DFT results

an O vacancy near the interface of amorphous Al2O3 on monolayer WSe2 (2.1 Å into the amorphous Al2O3 from interface 1, at a site bonded to 3 Al) was studied in r2SCAN+rVV10 (remark: one site in one model; a metastable level in HSE06; the same calculation in HSE06 missed its lab check), where its Fermi level at the +1/0 charge-state crossover, relative to the monolayer WSe2 VBM equals 1.08 eV.